Computed values

According to r2SCAN, stannite copper cadmium tin selenide (1 1 0) (CdSnSe$_2$-terminated, with Cu$_2$Se$_2$ beneath) has a vacuum work function of 5.19 eV.
According to r2SCAN, TiHfP (0001) (P$\bar{6}$2m) (Ti$_3$P$_2$-terminated, with Hf$_3$P beneath) has a vacuum work function of 3.73 eV.
At the r2SCAN level, Al$_4$Rh$_5$Mn (1 1 0) (P4/mmm) (Al4Rh5Mn-terminated, with Al4Rh5Mn beneath) shows a vacuum work function of 4.78 eV.
According to r2SCAN, Nb$_3$CrS$_6$ (10$\bar{1}$0) (P6$_3$22) (terminated by half a layer of Nb$_2$S$_4$, with CrNb$_2$S$_4$ beneath) has a vacuum work function of 4.42 eV.
At the r2SCAN level, trirutile magnesium bismuthate (2 0 1) (O-terminated, with Bi, O, O and Mg beneath) shows a vacuum work function of 5.46 eV.
At the r2SCAN level, τ1-Al$_3$Fe$_3$Si$_2$ (0 1 0) (terminated by 2 Al, with Fe beneath) shows a vacuum work function of 4.29 eV.
At the r2SCAN level, half-Heusler PbAuHo (1 1 1) (Pb-terminated, with Au beneath) shows a vacuum work function of 4.13 eV.
According to r2SCAN, Co$_5$La (1 1 0) (Imma) (Co-terminated, with LaCo$_2$ beneath) has a vacuum work function of 3.54 eV.